We ran r²SCAN on a Zn atom (bonded to 4 O; 3.89 Å from the defect) at two interstitial H from a split H2 (charge 0; as one H on metal and a hydroxyl; the metals nearest to either H are Zn at 1.6 Å, Zn at 2.4 Å, Zn at 2.5 Å, In at 2.6 Å and In at 2.7 Å) in amorphous oxide of In and Zn in the atomic ratio 1:5 (remark: not checked against measurements; a learned potential made the glass; includes a lasting rearrangement of the glass; with the core hole its sign may differ) and found that its initial-state Zn 1s core-level shift (CLS) from the mean Zn binding energy in the defect-free film is -0.01 eV and its initial-state Zn 1s core-level binding energy shift relative to the same atom in the defect-free structure is -0.05 eV. We ran r²SCAN on a Zn atom (bonded to 4 O; 3.51 Å from the defect) at an O vacancy holding two H (charge 0; as two H on metals; the missing O was bonded to 3 In and 1 Zn; nearest metals In at 1.7 Å, Zn at 2.3 Å, In at 2.4 Å, In at 2.7 Å and In at 3.6 Å) in amorphous In-Zn oxide (In:Zn = 1:3) (remark: not checked against measurements; a learned potential made the glass; with the core hole its sign may differ) and found that its initial-state Zn 1s core-level shift (CLS) from the mean Zn binding energy in the defect-free film is -0.22 eV and its initial-state Zn 1s core-level binding energy shift relative to the same atom in the defect-free structure is -0.26 eV.